Crystal & Symmetry & System & Method & Remark & Highest phonon wavenumber at q = 0 (without LO–TO splitting) [cm⁻¹] \\
\hline
Co$_{6}$PdRh & No. 187 & - & PET-OMat-S (machine-learned potential) & without LO-TO splitting & 257 \\
CsKSe & No. 129 & - & SevenNet-0 (machine-learned potential) & without LO-TO splitting & 128 \\
Al$_{5}$CoNi$_{2}$ & No. 44 & - & SevenNet-l3i5 (machine-learned potential) & without LO-TO splitting & 434 \\
UAl3 & Pm-3m & - & LDA & not the ground state; without LO-TO splitting & 292 \\
BaSrTe$_{4}$Tl$_{4}$ & No. 10 & - & rVV10 & without LO-TO splitting & 116 \\
Al$_{2}$O$_{7}$Ti$_{2}$ & No. 227 & - & rigid-ion Morse (force field) & without LO-TO splitting & 1008 \\
GeMnSc & No. 139 & - & PBEsol & without LO-TO splitting & 290 \\
GeLaNPd & No. 129 & - & PET-OMat-S (machine-learned potential) & without LO-TO splitting & 598 \\
Cu4As6N12O & I-43m & - & MACE-MPA-0 (machine-learned potential) & without LO-TO splitting & 667 \\
O$_{6}$SSb$_{2}$ & No. 68 & - & SevenNet-l3i5 (machine-learned potential) & without LO-TO splitting & 1010 \\
NO$_{2}$SrTa & No. 99 & - & PBEsol & without LO-TO splitting & 709 \\
GePt$_{8}$ & No. 139 & - & PET-OMat-S (machine-learned potential) & without LO-TO splitting & 165 \\
GaAl4As4Sb & I-4m2 & - & GFN1-xTB (tight binding) & without LO-TO splitting & 379 \\
C$_{8}$Sc$_{3}$Ti$_{5}$ & No. 166 & - & PET-OMat-S (machine-learned potential) & without LO-TO splitting & 652 \\
As$_{2}$In$_{3}$Sb & No. 71 & - & PET-OMAD-S (machine-learned potential) & without LO-TO splitting & 165 \\
Fe$_{3}$Pd$_{4}$ & No. 12 & - & PBEsol & without LO-TO splitting & 242 \\
thallium(I) oxide & - & nanosheet & CHGNet 0.3.0+D3(BJ) (machine-learned potential) & without LO-TO splitting & 125 \\
NdOS$_{2}$Sc & No. 129 & - & MACE-MPA-0 (machine-learned potential) & without LO-TO splitting & 549 \\
Fe$_{4}$Ni$_{3}$Pt & No. 5 & - & PET-OMat-S (machine-learned potential) & without LO-TO splitting & 268 \\
CuPd$_{2}$Ta & No. 139 & - & r2SCAN & without LO-TO splitting & 222 \\
MoV$_{2}$ & No. 194 & - & SevenNet-0 (machine-learned potential) & without LO-TO splitting & 304 \\
AgAuK$_{2}$S$_{2}$ & No. 187 & - & HSE06 & without LO-TO splitting & 214 \\
Mg5BeNiSe8 & Immm & - & PBEsol & without LO-TO splitting & 356 \\
NbSc$_{6}$Zr & No. 25 & - & MACE-MPA-0 (machine-learned potential) & without LO-TO splitting & 206 \\